First-principles data

[HSE06] BaSr2V2O8 (space group R-3m), (01-15) surface, ending in 3 O over O, from the bulk band edges: E_vac − E_VBM = 7.62 eV
[r2SCAN+rVV10] C12H8MnN4S2 (110) (space group C2/c), top layer 2 H (out of C3H2NS), then 2 C, C2H2, CNS, H, H, CH, C3NS (out of C3H2NS) and C, from the bulk band edges: E_vac − E_VBM = 4.20 eV
[HSE06] X2-lutetium orthosilicate (001), top layer Lu, then O, from the bulk band edges: E_vac − E_VBM = 6.01 eV
[HSE06] O15Sr5Ta4 (10-10) (space group P-3c1), top layer O, then Sr2TaO2, from the bulk band edges: E_vac − E_VBM = 6.73 eV
[HSE06] Br5RbSn2 (101) (space group I4/mcm), top layer a half layer of Br, then Br and Sn, from the bulk band edges: E_vac − E_VBM = 6.68 eV
[HSE06] Gd3MnAlS7 (space group P63), (12-30) surface, ending in 2 S over S, from the bulk band edges: E_vac − E_VBM = 6.61 eV
[r2SCAN] CrVO4-type indium orthovanadate (011), top layer 2 O, then 2 O and V, from the bulk band edges: E_vac − E_VBM = 8.38 eV
[HSE06] elpasolite Cs2NaBiF6 (space group Fm-3m), (111) surface, ending in half a plane of Na over CsF3, from the bulk band edges: E_vac − E_VBM = 6.00 eV